{"compound": "MnFe3Ni2", "space_group": "P4mm", "system": "(110) surface, 8.0 Å film", "method": "BEEF-vdW", "near-Fermi-level density of states (DOS, window half-width ≈ 0.2 eV) [states/eV per atom]": 1.020, "spin polarization near the Fermi level [%]": -69.56, "maximum spin magnetic moment on a single atom [Bohr magnetons]": 3.650}
{"compound": "FePd3Cu", "space_group": "Cmcm", "method": "LDA+SOC", "near-Fermi-level density of states (DOS, window half-width ≈ 0.2 eV) [states/eV per atom]": 0.635, "maximum spin magnetic moment on a single atom [Bohr magnetons]": 3.100, "maximum on-site orbital magnetic moment (absolute value) [Bohr magnetons]": 0.077}
{"compound": "Ti2WCo3Ge3(010) surface", "space_group": "Amm2", "system": "20.9 Å film", "method": "HSEsol", "near-Fermi-level density of states (DOS, window half-width ≈ 0.2 eV) [states/eV per atom]": 0.204, "spin polarization near the Fermi level [%]": 63.62, "maximum spin magnetic moment on a single atom [Bohr magnetons]": 1.798}
{"compound": "Pb2CGe(11-20) surface", "space_group": "R3m", "system": "6.1 Å film", "method": "r²SCAN", "near-Fermi-level density of states (DOS, window half-width ≈ 0.2 eV) [states/eV per atom]": 0.316}
{"compound": "MnFe2Ni3", "space_group": "C2/m", "method": "GGA-PBEsol", "remark": "doubtful", "near-Fermi-level density of states (DOS, window half-width ≈ 0.2 eV) [states/eV per atom]": 1.292, "spin polarization near the Fermi level [%]": -31.94, "G_H [GPa]": 95.54, "Hill Young's modulus E_H [GPa]": 251.0, "maximum spin magnetic moment on a single atom [Bohr magnetons]": 2.273, "ν (Hill average)": 0.313}
{"compound": "Ta2N", "space_group": "P-31m", "system": "(11-20) surface, 5.3 Å film", "method": "GGA-PBEsol", "near-Fermi-level density of states (DOS, window half-width ≈ 0.2 eV) [states/eV per atom]": 0.863}
{"compound": "Nb5Cu", "space_group": "P4/mmm", "method": "GAM", "near-Fermi-level density of states (DOS, window half-width ≈ 0.2 eV) [states/eV per atom]": 1.060}
{"compound": "Y2Pt4InAl(10-10) surface", "space_group": "P-3m1", "system": "7.7 Å film", "method": "r²SCAN+SOC", "remark": "doubtful", "near-Fermi-level density of states (DOS, window half-width ≈ 0.2 eV) [states/eV per atom]": 0.462}